formula	space group	system	theory	remark	result
Mg-Cd-Ga compound Mg5CdGa2	Amm2	-	PET-OMat-S (machine-learned potential)	-	bulk elastic modulus 43 GPa
Sr-Ru-Ga compound SrRuGa	P4/nmm	(101) surface plane, 15.1 Å thick layer	r²SCAN	-	mean distance to the closest neighbouring atom 2.657 Å; slab thickness d between the centres of the outermost atoms 14.23 Å; minimum distance between any two atoms 2.427 Å
Ca2NCl	P63/mmc	(11-20) surface plane, 9.0 Å thick layer	HISS	-	electron affinity χ 1.54 eV
Pt-Pd-Ag compound PtPd6Ag	P4/mmm	copper incorporated on the platinum sublattice (Cu_{Pt}), 1-in-4 replacement	HSE	-	electronic density of states near the Fermi level (within about 0.4 eV) 0.963 states/eV per atom
Pt-Al compound Pt5Al	P4/mmm	(110) surface plane, 7.9 Å thick layer	r²SCAN	-	mean distance to the closest neighbouring atom 2.626 Å; slab thickness d between the centres of the outermost atoms 6.351 Å; minimum distance between any two atoms 2.500 Å
PdNiGe	P4/nmm	Pb substituting for Pd, 1 in 8	LAK	doubtful: it includes the strain energy of another functional's geometry	substitutional energy 3.34 eV
Sr-Ca-Ga compound SrCaGa4	F-43m	neutral strontium-on-calcium antisite (Sr_{Ca}), vs. pure elements, 48 atoms/cell	PBEsol+D3(BJ)	doubtful: it includes the strain energy of another functional's geometry	E_form -0.06 eV
CdHg2Zn2S5 (cadmium mercury zinc sulfide)	R3m	-	GGA-PBEsol	-	bulk elastic modulus 65 GPa